## Ru(CH2CHCHCH2)(CO)3* → Ru(CH2CHCHCH2)(CO)2* + CO* on NH-precovered Ru(0001) (7.5 NH/nm²), A = 1.59 nm²
harmonic transition-state theory on RPBE//rev-vdW-DF2 results
remark: a ligand is bound by another atom than usual; the layer has a lower arrangement that the search missed; may be too fast, as any rise to the separated fragments isn't counted; the reactant is unbound in this method, so this means little
log10(kf/s⁻¹) at 200 °C: 12.3
log10(kf/s⁻¹) at 300 °C: 12.5
log10(kf/s⁻¹) at 400 °C: 12.6

## reaction Co(CO)3(NO)* → Co(CO)2(NO)* + CO* on the Co/Si termination of CoSi(100) precovered by H at 12.8 per nm², A = 1.17 nm²
harmonic transition-state theory on optB88-vdW//rev-vdW-DF2 results
remark: the same calculation in rev-vdW-DF2 missed its lab check on clean surfaces' barriers; the layer rearranges into a higher form than its reference, and a lower one may exist; an adsorbed state may be short-lived; it may split as it lands; the barrier may be far too high, as the top wasn't joined to the reactant; no saddle, as the path falls straight to the products; may be too fast, as any rise to the separated fragments isn't counted
log10(kf/s⁻¹) at 200 °C: 8.8
log10(kf/s⁻¹) at 300 °C: 9.4
log10(kf/s⁻¹) at 400 °C: 9.9